V3MoRu (C2/m) by r²SCAN -> electronic density of states at the Fermi level N(EF) 0.55 per eV per atom
Ti (Cmcm) by r²SCAN -> formation energy per atom 0.02 eV per atom
AuNa5O3 (C2/m) by r²SCAN -> E above hull 24 meV per atom, cohesive energy 3.15 eV per atom, D_calc 4.39 g/cm3, DFT+SOC formation energy -1.227 eV per atom
SrNi2Pt3 (P6/mmm) by r²SCAN -> mean local plus induced spin moment per Ni atom 0.59 Bohr magnetons
CsLaO4Si (P21/m) by r²SCAN -> electron DOS mass mde 0.69 mₑ, effective density of states in the conduction band at 300 K 1.4e+19 cm⁻³, spacing of the two lowest CBs 0.21 eV, effective mass of holes 7.9 mₑ, DOS effective mass m*_DOS (holes) 18 mₑ, effective density of states in the valence band at 300 K 1.8e+21 cm⁻³
Ce2US6 (Immm) by r²SCAN -> E(VB) − E(VB−1) in the spin channel of the valence-band maximum 0.02 eV
CoHfV (Imma) by r²SCAN -> average Bader volume of Hf 14.4 Å3, average Bader volume of V 12.8 Å3, average Bader volume of Co 16.5 Å3
CaGa2MgPt2 (P-3m1) by r²SCAN -> mean atomic volume 18.9 Å³/atom
Hf3NZr (Immm) by r²SCAN -> closest Hf–N contact distance 2.21 Å, closest Zr–N contact distance 2.26 Å
NiSc (Cmcm) by r²SCAN -> average Bader volume of Sc 11.6 Å3, average Bader volume of Ni 21.1 Å3
C10H10FeN12O2 (P21/c) by r2SCAN+rVV10 -> electron effective mass m* 2.40 mₑ
NaRh2GeAs (I4mm) by r²SCAN -> principal EFG component Vzz at the Ge site 5.64 ×10²¹ V/m², EFG asymmetry (Ge) 0.00, Ge quadrupolar coupling magnitude 26.7 MHz, highest nuclear quadrupole resonance frequency of germanium 4.45 MHz, principal EFG component Vzz at the As site 3.87 ×10²¹ V/m², EFG asymmetry (As) 0.00
TaPd12Sn3 (P4/mmm) by r²SCAN -> closest Pd–Pd contact distance 2.74 Å, closest Ta–Pd contact distance 2.74 Å, closest Pd–Sn contact distance 2.78 Å
Cl6Fe2Pb (C2/c) by r2SCAN+U+rVV10 -> average Bader volume of Pb 23.6 Å3, average Bader volume of Fe 13.7 Å3, average Bader volume of Cl 30.5 Å3
Rh2SrZn (R-3m) by r²SCAN -> stiffness matrix element C11 208 GPa, stiffness matrix element C12 88.5 GPa, stiffness matrix element C13 17.6 GPa, stiffness matrix element C33 118 GPa, stiffness matrix element C44 9.5 GPa, stiffness matrix element C14 -0.9 GPa
BaIn2Sn4 (Cmmm) by r²SCAN -> In quadrupolar coupling magnitude 107 MHz, highest nuclear quadrupole resonance frequency of indium 17.7 MHz
Ga4Ni3Y2Zn (P-4m2) by r²SCAN -> L* value 78, CIELAB a* 3, color parameter b* 8, C* 9
AsK2NaO4 (P21/m) by r²SCAN -> average Bader volume of K 20.2 Å3, average Bader volume of Na 8.3 Å3, average Bader volume of As 7.9 Å3, average Bader volume of O 18.5 Å3
NaCrSnS4 (Pm) by r²SCAN -> average Na Bader charge 0.88 e, average Cr Bader charge 1.43 e, average Sn Bader charge 1.71 e, average S Bader charge -1.00 e
BiCa2O5Zn (Cmc21) by r²SCAN -> 2p-projected electron count per O site in the occupied bands 5.2, centroid of the occupied O 2p PDOS (E_VBM = 0) -2.86 eV
C32H30CoN2O10 (P-1) by HSE -> calculated minimum direct band gap 4.06 eV
CsNa5Se3 (Cmcm) by r2SCAN+rVV10 -> electron effective mass m* 0.26 mₑ
BaC2O4 (P-1) by r2SCAN shifted to the HSE06 gap -> refractive index in the long-wavelength limit 1.68, optical permittivity ε_opt 2.82, 589 nm refractive index 1.70, long-wavelength refractive-index anisotropy 0.283, refractive-index anisotropy at 589 nm 0.301, Abbe value 51
MgSbZr (P4/nmm) by r²SCAN -> imaginary dielectric function ε2 (interband only) at 3 eV 18, imaginary dielectric function ε2 (interband only) at 5 eV 12
Zr2Au3Al5 (Cmc21) by r²SCAN -> 4d-projected electron count per Zr site in the occupied bands 3.2, mean energy of the filled zirconium 4d states measured from the Fermi level -2.43 eV, 5d-projected electron count per Au site in the occupied bands 9.5, mean energy of the filled gold 5d states measured from the Fermi level -6.47 eV, 3p-projected electron count per Al site in the occupied bands 2.4, mean energy of the filled aluminum 3p states measured from the Fermi level -4.06 eV
C12H6F6N2O (C2/c) by r2SCAN+rVV10 -> calculated Eg 3.72 eV
B2Fe5Sc2Si (Pbam) by r²SCAN -> 3d-projected electron count per Sc site in the occupied bands 2.0, mean energy of the filled scandium 3d states measured from the Fermi level -2.32 eV, 3d-projected electron count per Fe site in the occupied bands 6.9, mean energy of the filled iron 3d states measured from the Fermi level -2.26 eV, 3p-projected electron count per Si site in the occupied bands 3.1, mean energy of the filled silicon 3p states measured from the Fermi level -4.11 eV
F4FeNi (Pnc2) by r2SCAN+U -> 3d-projected electron count per Ni site in the occupied bands 8.1, centroid of the occupied Ni 3d PDOS (E_VBM = 0) -3.81 eV, 3d-projected electron count per Fe site in the occupied bands 6.1, centroid of the occupied Fe 3d PDOS (E_VBM = 0) -3.30 eV, 2p-projected electron count per F site in the occupied bands 5.7, centroid of the occupied F 2p PDOS (E_VBM = 0) -5.42 eV
V3CrB4 (Pmm2) by r²SCAN -> stiffness matrix element C11 648 GPa, stiffness matrix element C12 163 GPa, stiffness matrix element C13 94.6 GPa, stiffness matrix element C22 535 GPa, stiffness matrix element C23 145 GPa, stiffness matrix element C33 675 GPa
Bi3Pd12Si (P4/mmm) by r²SCAN -> maximum ρλ over the transport axes 20.0 ×10⁻¹⁶ Ω m²
AlCa3FeHf2O12Si (I-42d) by r2SCAN+U shifted to the HSE06 gap -> refractive index in the long-wavelength limit 1.85, optical permittivity ε_opt 3.43, 589 nm refractive index 1.88, long-wavelength refractive-index anisotropy 0.001, refractive-index anisotropy at 589 nm 0.000, Abbe value 41
WC-type MoP by r²SCAN -> electronic density of states at the Fermi level N(EF) 0.37 per eV per atom